r2SCAN+rVV10 predicts that antipolar orthorhombic (Pbca) Hf0.5Zr0.5O2 with La on 6.25% of the cation sites and Ta on 6.25% of the cation sites (clamped to the polar phase's (001) plane at 0% biaxial strain, in its own lowest orientation, one quasi-random Hf14Zr14La2Ta2O64 cell) has an ECN(Ta) of 6.8, an average bond length of Ta of 2.053 Å, an ECN(O) of 3.3 and an average bond length of O of 2.140 Å.